crystal; space group; case; functional; remark; result
AgAu4Pd4; -; slab model of the (100) surface, ca. 8 Å thick, in the ordered crystal's own setting; SCAN+rVV10; -; mean density of states in a window of roughly ±0.2 eV centred on EF 0.847 states/eV per atom
CoI3; C2/m; Vac_I^0 (site 1 of 2), periodic cell with 32 atoms; rVV10; doubtful: the moment doesn't fit the electron count, so bands are partly filled on this k-mesh; "net spin magnetisation per cell 2.155 μ_B; maximum atom-resolved spin moment 0.991 μ_B"
ordered HfSnS1.5Se2.5; P3m1; Vac_Hf^0 (next to 6 Se), 36-atom simulation cell, with respect to the elemental phases; DFT (PBEsol); doubtful: it includes the strain energy of another functional's geometry; defect formation energy 7.34 eV
SrMg2Zn2Ge2; R-3m; -; DFT (PBEsol); -; mean density of states in a window of roughly ±0.4 eV centred on EF 0.240 states/eV per atom
UWC2; Pnma; (001) surface, 16.5 Å film; HSE06 hybrid DFT; -; mean density of states in a window of roughly ±0.2 eV centred on EF 0.421 states/eV per atom
ordered In0.2Ga0.8P0.5Sb0.5; Cm; P_In^0 (next to 2 P and 2 Sb), 40-atom simulation cell, with respect to the elemental phases; r²SCAN+SOC; doubtful: it includes the strain energy of another functional's geometry; defect formation energy 1.99 eV
(010) InTeS surface; Cmcm; 13.8 Å thick; mBEEF; -; mean density of states in a window of roughly ±0.2 eV centred on EF 0.625 states/eV per atom
ZrTiNbN3; C2/c; -; DFT (PBEsol); -; mean density of states in a window of roughly ±0.4 eV centred on EF 0.413 states/eV per atom
(10-10) AlZn2AgLa4 surface; R-3m; 6.1 Å thick; DFT (PBEsol); -; mean density of states in a window of roughly ±0.2 eV centred on EF 0.905 states/eV per atom
InNi6Ta; P4/mmm; Vac_Ni^0 (next to 8 Ni and 4 Ta), periodic cell with 32 atoms; PBEsol+DMFT; -; "largest local d moment surviving at long times in the paramagnet 0.051 μ_B; largest equal-time local magnetic moment of any d shell 1.033 μ_B"
(11-20) ordered Mg0.25Hg0.5Zn0.25Te surface; R3m; 9.0 Å thick; HSE06 hybrid DFT; -; "⟨dNN⟩ 2.711 angstrom; film thickness measured between the outermost atomic centers 7.507 angstrom; separation of the closest pair of atoms 2.611 angstrom"
ordered CaZn2Ga1.5Al0.5; C222; Ge_Ga (5-fold site), 1 of 9 replaced; r2SCAN meta-GGA; -; "cell parameter a 5.839 angstrom; unit-cell edge length b 5.857 angstrom; cell length c 10.96 angstrom; mean dopant-site bond length (CN = 5) 2.538 angstrom; ΔV/V (per-atom volumes) -0.112 %"